WC run on CoCuAl2 [Cmme] finished: computed band gap = 0.00 eV
r²SCAN run on Zr2Rh6B [Fm-3m] finished: ΔHf = -0.89 eV atom⁻¹
PBEsol run on VPd3 [Pm-3m], +2.25% uniaxial strain along [111] (remark: not the ground state; without LO-TO splitting) finished: maximum zone-center phonon frequency (no LO-TO splitting) = 230 1/cm
PBEsol run on InGaPSb [Pmm2], +1% biaxial strain in the (100) plane (remark: without LO-TO splitting) finished: maximum zone-center phonon frequency (no LO-TO splitting) = 296 1/cm
LDA run on RuCu2Ag [F-43m] finished: average DOS within approximately ±0.2 eV of the Fermi level = 1.255 states/eV per atom, mean magnitude of the group velocity on the Fermi surface = 1.296 10⁵ m/s, spin polarization near the Fermi level = -68.28 %, maximum local spin moment = 0.832 Bohr magnetons
HSE06 run on HfSn3O8 [P-4m2], -1.5% uniaxial strain along [001], other dimensions held finished: computed smallest direct gap = 4.388 eV
HSE06 run on Mg2Zn4SeTe5 [P3m1], on the lattice of Cd2Zn4SeTe5 finished: computed smallest direct gap = 1.664 eV
SevenNet-l3i5+D3(BJ) (machine-learned potential) run on SrPbSO6 [P312] finished: VRH shear modulus G = 40.10 GPa, Hill Young's modulus EH = 105.4 GPa, elastic modulus C11 = 207.0 GPa, elastic modulus C12 = 123.8 GPa, elastic modulus C13 = 46.69 GPa, elastic modulus C33 = 99.32 GPa